DFT results

Formula, Space group, System, Theory, Median free path (heat carriers) [nm], Median speed (heat carriers) [km/s], Median lifetime (heat carriers) [ps]
melanothallite (Cl2Cu2O), -, at 600 K, r2SCAN, 8.0, 2.3, 3.0
Ba3N7P3, "P2/c, no. 13", at 300 K, r2SCAN, 100, 2.9, 29
NaPrTe2, "Fd-3m, no. 227", at 300 K, r²SCAN+rVV10, 31, 1.6, 18
Sc2O2Se, P63/mmc, at 600 K, r2SCAN, 12, 3.5, 3.4
Cs2F6Th, "Immm, no. 71", at 300 K, r2SCAN, 13, 1.8, 7.0
NaBa3PaO6, R-3c, at 300 K, r2SCAN, 25, 2.2, 9.9
CoV2S6, C2/m, at 300 K, r²SCAN+rVV10, 66, 3.3, 17
Cr3O8Sr2, "P-1, no. 2", at 300 K, r²SCAN+U, 51, 3.5, 13
BiGd6O12, "R-3, no. 148", at 600 K, r2SCAN, 20, 2.7, 6.8
Zn2Ge3O8, C2/m, at 300 K, r2SCAN, 68, 4.1, 15
Mg2S3Zn, "Cc, no. 9", at 600 K, r2SCAN, 49, 3.1, 13
CoAsS, Pca21, at 300 K, r2SCAN, 76, 3.7, 21
Ba2CaTe3, "P-3m1, no. 164", at 600 K, r²SCAN+rVV10, 11, 1.6, 6.4
12R-AlCs2F6Na, -, at 300 K, r2SCAN, 24, 2.0, 11
Cd2UO5, C2/c, at 300 K, r2SCAN, 3.6, 1.7, 2.5
CaO4Se, "Cmce, no. 64", at 600 K, r2SCAN, 7.8, 2.9, 2.5
double perovskite La2O6PtZn, -, at 300 K, r2SCAN, 34, 2.5, 13
N4SSr8, "F-43m, no. 216", at 300 K, r²SCAN+rVV10, 25, 2.4, 11
BDy3O9W, "P6_3, no. 173", at 600 K, r2SCAN, 11, 2.6, 3.5
CaMg2Se3, "Immm, no. 71", at 300 K, r2SCAN, 14, 2.7, 5.3
MoN2Zn, "P6_3/mmc, no. 194", at 300 K, r2SCAN, 14, 3.8, 3.2
CrPaS6Sr2, "P2_1/c, no. 14", at 600 K, r2SCAN, 23, 2.4, 7.5
Ag2CdS2Se2Si, "C2, no. 5", at 300 K, r2SCAN, 10, 1.5, 7.1
alpha-O9P2Zr2, -, at 600 K, r2SCAN, 11, 3.1, 3.1
BeCu2SnTe4, "I-4, no. 82", at 300 K, r²SCAN+rVV10, 130, 1.9, 59
delafossite AgLuO2, -, at 600 K, r2SCAN, 13, 2.5, 5.0
Ba3InLaO6, "R-3c, no. 167", at 600 K, r2SCAN, 9.6, 2.3, 3.7
CaCu3Fe2O12Sb2, "Pn-3, no. 201", at 600 K, r²SCAN+U, 27, 3.8, 5.7
Sr2MgBiSb, Cmc21, at 300 K, r²SCAN+rVV10, 29, 1.6, 15
AlSiO3(OH), P21/c, at 600 K, r2SCAN, 9.5, 5.4, 1.5
Cu2O4Zn, "I4_1/a, no. 88", at 600 K, r2SCAN, 23, 3.0, 5.6
Al2F9In, "P321, no. 150", at 300 K, r2SCAN, 14, 2.8, 4.3